First-principles data

With rigid-ion Morse (force field), we obtain for ordered Mg0.5Zn0.5O (P4/mmm) an energy of mixing from MgO and ZnO in the Fm-3m structure of 3.407 meV/atom.
With SCAN, we obtain for ordered Mg0.75Zn0.25O (Pm-3m) an energy of mixing from MgO and ZnO in the Fm-3m structure of -4.171 meV/atom.